Task: estimate the HSE result for the Au interstitial in β-Si3N4 (charge -2, spin 1/2, about Cs symmetry, nucleus: N with 3 Si at 1.69 to 1.82 Å, 1.82 Å from the atom with the most spin, mean of 2 alike) (remark: this charge is never the stable one).
Answer: isotropic part of the nitrogen-14 hyperfine tensor 25.9 MHz, ¹⁴N anisotropic hyperfine constant b (A∥ = a + 2b) 1.78 MHz, C_Q(¹⁴N) -2.14 MHz, quadrupole asymmetry parameter 0.08, integrated spin magnetization in the atom's Voronoi volume 0.048 electrons and PAW-sphere s spin population of the atom 0.008 electrons